DFT results

* the reaction SiCl* → Cl* + Si* on Rh(100): non-spin-polarized r2SCAN+rVV10//rev-vdW-DF2 in VASP (remark: the same calculation in rev-vdW-DF2 missed its lab check; these minima needn't be the lowest) ΔE‡_fwd relative to the local minimum adjoining the TS on the reactant side 0.821 eV, reverse activation barrier from the local minimum immediately after the transition state 1.103 eV
* COH* → CO* + H* on Pt(111): non-spin-polarized r2SCAN+rVV10//rev-vdW-DF2 in VASP (remark: the same calculation in rev-vdW-DF2 missed its lab check; these minima needn't be the lowest) ΔE‡_fwd relative to the local minimum adjoining the TS on the reactant side 0.986 eV, reverse activation barrier from the local minimum immediately after the transition state 1.270 eV
* Al(C2H5)2F* → Al(C2H5)2* + F* on RuAl(110): non-spin-polarized r2SCAN+rVV10//rev-vdW-DF2 in VASP (remark: the same calculation in rev-vdW-DF2 missed its lab check; these minima needn't be the lowest) ΔE‡_fwd relative to the local minimum adjoining the TS on the reactant side 0.439 eV, reverse activation barrier from the local minimum immediately after the transition state 0.033 eV
* reaction H2O* + I* → HI* + OH* on η2-CuAl(001): non-spin-polarized r2SCAN+rVV10//rev-vdW-DF2 in VASP (remark: the same calculation in rev-vdW-DF2 missed its lab check; these minima needn't be the lowest) ΔE‡_fwd relative to the local minimum adjoining the TS on the reactant side 1.426 eV, reverse activation barrier from the local minimum immediately after the transition state 0.024 eV
* CH2NH2* → CH2NH* + H* on Ni2Al3(10-11): non-spin-polarized r2SCAN+rVV10//rev-vdW-DF2 in VASP (remark: the same calculation in rev-vdW-DF2 missed its lab check; these minima needn't be the lowest) ΔE‡_fwd relative to the local minimum adjoining the TS on the reactant side 1.192 eV, reverse activation barrier from the local minimum immediately after the transition state 0.818 eV